First-principles data

## (111) surface of germanium with every outermost atom terminated by a single hydrogen atom, etch step (*Ge)Si(OH)3 + HF(g) + H2O(g) → *GeH + H2O(g) + SiF(OH)3(g) (HF breaking the last Si-Ge back bond, with H2O as the proton's relay), lateral cell size: 1.25 nm²
r2SCAN+rVV10 results
ZPE correction to the activation energy from the adsorbed state: 0.01 eV
zero-point correction to the barrier measured from the separated reactants: 0.21 eV
ΔZPE for co-adsorption of both molecules prior to reaction: 0.19 eV
vibrational zero-point energy of the separated products relative to that of the separated reactants: -0.01 eV